First-principles data

compound  symmetry  case  theory  remark  theoretical bandgap energy [eV]
monoclinic Sn3Ge3Se2Te4  Cm, No. 8  pressurized to 6 GPa  rev-vdW-DF2  doubtful: the gap is so narrow that the bands may be crossed or inverted  0.12
cubic Fe2Rh  Fd-3m, No. 227  -  HISS  -  0.00
rhombohedral HgCuSTe  R3m, No. 160  -  HSE06 hybrid DFT  -  0.00
orthorhombic TaVPt6  Cmmm, No. 65  biaxially strained by +2.4% in the (001) plane, cell otherwise fixed  HSE12s  -  0.00
Co3Ni  Pm-3m  at 3 GPa  DFT-LDA  -  0.00
rhombohedral CuZr2N  R-3m, No. 166  -  HSE06 hybrid DFT  -  0.00
rhombohedral TlPF6  R-3m, No. 166  +0.8% (0001) biaxial strain  DD-r2SCANH  -  9.75
BaRuF6  R-3m  -  HSE06 hybrid DFT  -  2.43